Calculated properties

crystal; symmetry; functional; maximum atom-resolved spin moment [Bohr magnetons]
BaV₄P₄; Cmce; DFT (PBE); 1.770
CuFeP₂O₇; C2; DFT (PBEsol); 3.907